When Ca2Ir6B (Fm-3m) is calculated with DFT (r2SCAN), the calculated bandgap energy is 0.0 eV.
We ran DFT (r2SCAN) on the Cu2Sb-type manganese aluminum germanide (111) surface (#129) and found that its electron work function is 4.5 eV.
When monoclinic LaBi2O4Cl (#14) is calculated with DFT (r2SCAN), the calculated density is 7.36 g/cm³, the formation energy with respect to competing phases is -30 meV atom⁻¹ and the crystal binding energy relative to isolated atoms is 4.82 eV atom⁻¹.
When orthorhombic samarium chromite (SmCrO3) (#62) is calculated with r2SCAN+U, the modulus of elasticity in shear is 102 GPa and the tensile modulus is 261 GPa.
When CoP3 (Im-3) is measured, the bulk modulus is 152 GPa (skutterudite). When CoP3 (Im-3) is calculated with DFT (r2SCAN), the bulk elastic modulus is 158 GPa.
We ran DFT (r2SCAN) on tetragonal Mn2Al (#139) and found that its modulus of elasticity in shear is 76 GPa and its tensile modulus is 176 GPa.
When Mn2Fe3Ga3 (Cm) is calculated with DFT (r2SCAN), the ΔEf is -0.1 eV atom⁻¹.
We ran DFT (r2SCAN) on monoclinic Zn2Ge2Sb3P (#5) and found that its calculated density is 5.36 g/cm³, its formation energy with respect to competing phases is 40 meV atom⁻¹ and its crystal binding energy relative to isolated atoms is 2.80 eV atom⁻¹.
We ran PBEsol+DMFT at 600 K with a fixed double counting, paramagnetic on rhombohedral TaFe (#166) and found that its gap in the paramagnetic DMFT spectral function is 0.0 eV, its m*/m_band (DMFT) is 1.87, its Sommerfeld parameter γ per f.u. in dynamical mean-field theory (DMFT) is 17.6 mJ/(mol K²), its largest DMFT instantaneous local moment m_inst along the spin quantisation axis is 1.98 μ_B and its long-lived local magnetic moment (DMFT) is 0.85 μ_B.
We ran PBEsol+DMFT at 600 K with a fixed double counting, paramagnetic on cubic LiY12Co6 (#204) and found that its gap in the paramagnetic DMFT spectral function is 0.0 eV, its m*/m_band (DMFT) is 1.11, its Sommerfeld parameter γ per f.u. in dynamical mean-field theory (DMFT) is 61.0 mJ/(mol K²), its largest DMFT instantaneous local moment m_inst along the spin quantisation axis is 1.42 μ_B and its maximum single-axis long-lived local moment of the paramagnetic phase from DMFT is 0.13 μ_B.
We ran DFT (r2SCAN) on orthorhombic FeAlGe (#70) and found that its V/N is 14 A^3/atom.
When Ruddlesden–Popper Sr3V2O7 (I4/mmm) (u: 3.8, j: 0.52, bands: r2scan, kelvin: 600) is calculated with r2SCAN+DMFT on the frontier bands at 600 K with U = 3.8 eV and J = 0.52 eV, the instantaneous local magnetic moment along one axis from DMFT on the frontier bands is 1.01 μ_B.
We ran diffusion Monte Carlo on cohesion (with LDA's fixed nodes) on tetragonal Sr2OTe (#129) and found that its DMC cohesive energy is 4.64 eV atom⁻¹.
When monoclinic Cu2SiTe3 (#9) is calculated with r2SCAN+rVV10, the modulus of elasticity in shear is 29 GPa and the tensile modulus is 75 GPa.
We ran DFT (r2SCAN) on monoclinic Fe3Ir4 (#12) and found that its magnetic moment per atom is 0.3 μ_B/atom.
We ran the RPA on the volume (on PBEsol's orbitals) on rhombohedral K4NaCl5 (#166) and found that its RPA equilibrium volume is 28.96 A^3/atom.